DFT results

## Sr2Fe2Si2C (C2/m)
r2SCAN results
field gradient Vzz (Si): 4.03 ×10²¹ V/m²
field gradient's asymmetry (Si): 0.69
field gradient Vzz (C): -3.34 ×10²¹ V/m²
field gradient's asymmetry (C): 0.01

## Ac2OC2N4 (C2/c, no. 15)
r2SCAN results
nearest neighbours (C–N): 1.23 Å
nearest neighbours (Ac–O): 2.50 Å